We ran r2SCAN+U on orthorhombic O6 Te1 Tl1 V1 (space group Ima2) and found that its shear modulus G is 59 GPa and its Young's modulus E is 146 GPa.
We ran r2SCAN+rVV10 on K2Mg3Te4 (space group Cm) and found that its shear modulus G is 10 GPa and its Young's modulus E is 25 GPa.
We ran DFT (r2SCAN) on triclinic Cu2 Ge1 O3 (space group P1̄) and found that its shear modulus G is 28 GPa and its Young's modulus E is 78 GPa.
When trigonal I2 Mg1 Sb2 (space group P3̄m1) is calculated with r2SCAN+rVV10, the shear modulus G is 12 GPa and the Young's modulus E is 30 GPa.
When tetragonal Be2 Se1 Te1 (space group P4̄m2) is calculated with DFT (r2SCAN), the shear modulus G is 49 GPa and the Young's modulus E is 118 GPa.
We ran DFT (r2SCAN) on orthorhombic B2 Cs1 Nb1 O6 (space group Pmn2₁) and found that its shear modulus G is 27 GPa and its Young's modulus E is 71 GPa.
When hexagonal Ga1 Ni3 Te2 (space group P6₃/mmc) is calculated with r2SCAN+rVV10, the shear modulus G is 29 GPa and the Young's modulus E is 75 GPa.
When Cs6ZnTl6Ge6 (space group R-3) is calculated with DFT (PBEsol), the shear modulus G is 4 GPa and the Young's modulus E is 10 GPa.
We ran r2SCAN+rVV10 on rhombohedral Ge1 P1 Sb1 Se1 (space group R3m) and found that its shear modulus G is 24 GPa and its Young's modulus E is 58 GPa.
When orthorhombic Gd2 O2 Sb1 (space group Cmce) is calculated with DFT (r2SCAN), the shear modulus G is 34 GPa and the Young's modulus E is 86 GPa.
We ran DFT (r2SCAN) on monoclinic Ca1 Ni5 O10 (space group C2/m) and found that its shear modulus G is 51 GPa and its Young's modulus E is 129 GPa.
When orthorhombic In1 N1 O1 Zn1 (space group Pca2₁) is calculated with r2SCAN+rVV10, the shear modulus G is 46 GPa and the Young's modulus E is 124 GPa.
We ran r2SCAN+rVV10 on SrAlSiN3 (space group Cc) and found that its shear modulus G is 102 GPa and its Young's modulus E is 255 GPa.
When tetragonal O1 Ta3 W1 (space group P4/mmm) is calculated with DFT (r2SCAN), the shear modulus G is 70 GPa and the Young's modulus E is 192 GPa.
We ran DFT (r2SCAN) on monoclinic As1 Ge2 Mg4 Ni6 O16 (space group C2/m) and found that its shear modulus G is 88 GPa and its Young's modulus E is 227 GPa.
When orthorhombic Bi1 I1 La4 O4 (space group Cmmm) is calculated with DFT (r2SCAN), the shear modulus G is 32 GPa and the Young's modulus E is 83 GPa.
We ran r2SCAN+U on hexagonal Cu3 O19 Ta7 (space group P6₃/mcm) and found that its shear modulus G is 81 GPa and its Young's modulus E is 213 GPa.
When monoclinic In10 Sn3 Te19 Tl2 (space group C2) is calculated with r2SCAN+rVV10, the shear modulus G is 11 GPa and the Young's modulus E is 28 GPa.
When hexagonal B1 C1 Cr1 Sc1 (space group P6₃mc) is calculated with DFT (r2SCAN), the shear modulus G is 135 GPa and the Young's modulus E is 328 GPa.
When tetragonal B3 Nb2 O12 Ta1 (space group I4₁/amd) is calculated with DFT (r2SCAN), the shear modulus G is 162 GPa and the Young's modulus E is 410 GPa.
When ScSbTe (space group P4/nmm) is calculated with r2SCAN+rVV10, the shear modulus G is 34 GPa and the Young's modulus E is 89 GPa.
We ran DFT (r2SCAN) on tetragonal Al2 Cu1 Ti1 (space group P4/mmm) and found that its shear modulus G is 83 GPa and its Young's modulus E is 205 GPa.
We ran r2SCAN+D4 on rhombohedral Ge2 P4 Ta1 (space group R3m) and found that its shear modulus G is 37 GPa and its Young's modulus E is 88 GPa.
When hexagonal C3 Sc1 W2 (space group P6₃/mmc) is calculated with DFT (r2SCAN), the shear modulus G is 193 GPa and the Young's modulus E is 479 GPa.
We ran DFT (r2SCAN) on cubic Fe1 Sb1 V1 (space group F4̄3m) and found that its shear modulus G is 44 GPa and its Young's modulus E is 108 GPa.
Experimentally, GaSb (F-43m) has a shear modulus of 34 GPa (polycrystal, 298 K) and a Young's modulus of 85 GPa (polycrystal, 298 K). When 2H-GaSb is calculated with DFT (r2SCAN), the shear modulus G is 35 GPa and the Young's modulus E is 85 GPa.
We ran DFT (r2SCAN) on tetragonal Ba1 In1 O1 (space group P4/mmm) and found that its shear modulus G is 20 GPa and its Young's modulus E is 53 GPa.
We ran r2SCAN+rVV10 on monoclinic Au1 Pt1 Te4 (space group C2/m) and found that its shear modulus G is 33 GPa and its Young's modulus E is 84 GPa.
We ran r2SCAN+U on Ba3Fe3TaSi2O14 (space group P321) and found that its shear modulus G is 40 GPa and its Young's modulus E is 105 GPa.
Measurements on KTaO3 (Pm-3m) find a shear modulus of 124 GPa and a Young's modulus of 316 GPa. When KTaO3 (space group Pm-3m) is calculated with DFT (r2SCAN), the shear modulus G is 135 GPa and the Young's modulus E is 334 GPa.
We ran DFT (r2SCAN) on trigonal Cd4 K1 Sc1 Te6 (space group P3̄m1) and found that its shear modulus G is 14 GPa and its Young's modulus E is 38 GPa.
We ran DFT (r2SCAN) on cubic Cr1 Fe3 Si4 (space group Im3̄m) and found that its shear modulus G is 98 GPa and its Young's modulus E is 261 GPa.